First-principles data

With DFT-r2SCAN, we obtain for Ti2PtAl3 (Cmmm, #65) a lattice constant a of 3.810 angstrom, a b lattice parameter of 12.05 angstrom, a c-axis lattice parameter of 4.010 angstrom, a volumetric mass density of 6.704 g/cc, an average nearest-neighbor distance ⟨d_NN⟩ of 2.744 angstrom and a minimum atomic pair distance r_min of 2.727 angstrom.
Calculations on the (100) surface of ScHfCu (P4/nmm) (6.3 Å film) with N12 yield a surface energy of 1.9 J m-2.
With DFT-HSE06, we obtain for Ru(In) in InN (F-43m, #216) (1/16 substitution) (remark: doubtful: it includes the strain energy of another functional's geometry) a substitutional energy of 2.4 eV.
With DFT-PBEsol, we obtain for Nb(Ta) in TaReSi (P31m, #157) (1/9 substitution) a density of states within about 0.4 eV of the Fermi energy of 0.552 states/eV per atom.
Calculations on KMnSbI6 (P312, #149) with DFT-PBEsol yield an enthalpy of formation of -0.8 eV per atom.
Calculations on SrSiO3 (Pna21, #33) with DFT-PBEsol (remark: without LO-TO splitting) yield a maximum zone-center phonon frequency (no LO-TO splitting) of 1031 1/cm.
With r2SCAN+rVV10, we obtain for a neutral H interstitial in FeZnSnO4 (Imma) (28-atom cell, from the pure elements) (remark: doubtful: it includes the strain energy of another functional's geometry) a formation enthalpy of 1.4 eV.
Calculations on Cu substituting for Ni in MgNi2P2 (I4/mmm) (1 in 10) with DFT-PBEsol yield a substitutional energy of 1.0 eV.